Calculated properties

Hf2Ti2Mn3Ir (space group Pmmm), +0.8% biaxial strain in the (100) plane by MACE-MPA-0 (machine-learned potential) -> V/N 15.2 A^3/atom
Sc₂In₃Ga₂N₇ (space group I4mm) by DFT (r2SCAN) -> V/N 11.5 A^3/atom
Ni₂Pd₂Au₃In₂ (space group P1̄), P1̄ ordering, 43% unlike pairs by DFT (r2SCAN) -> V/N 15.9 A^3/atom
hexagonal niobium diboride, +3.6% isotropic strain within the (101̄0) plane by SG4 -> V/N 9.6 A^3/atom
In₂Ga₅P₆Sb (space group R3m), +1.5% isotropic strain within the (0001) plane by DFT (r2SCAN) -> V/N 23.5 A^3/atom
W4Nb3ReSn4 (space group Amm2) by DFT (r2SCAN) -> V/N 19.4 A^3/atom
C₁₀H₈BrNO₂S (space group P1̄) by r2SCAN+D3(BJ) -> V/N 11.6 A^3/atom
Sc₄P₂SbAsO₁₆ (space group Immm), uniaxial strain ε = +2.4% along [010] by DFT (r2SCAN) -> V/N 10.6 A^3/atom
Sr₂TcO₄ (space group I4/mmm) by MACE-MPA-0 (machine-learned potential) -> V/N 14.0 A^3/atom
AgPbTeF (space group P4/nmm) by BEEF-vdW -> V/N 24.0 A^3/atom
CdIn3Ir4Rh4Al4 (space group P-43m) by DFT (r2SCAN) -> V/N 15.1 A^3/atom
Cu₂SiTe₄ (space group I4̄2m) by DFT (r2SCAN) -> V/N 27.7 A^3/atom
Mn₆Ge₂P (space group P6̄2m), FM by DFT (PBEsol) -> V/N 11.9 A^3/atom
SrCuInS₃ (space group Cmcm), uniaxial strain ε = -1% along [001] by DFT (r2SCAN) -> V/N 20.8 A^3/atom
Hg2Cd6S7Se (space group P3m1) by DFT (PBEsol) -> V/N 25.4 A^3/atom
Ta₂Ge (space group I4/mmm) by DFT (r2SCAN) -> V/N 17.0 A^3/atom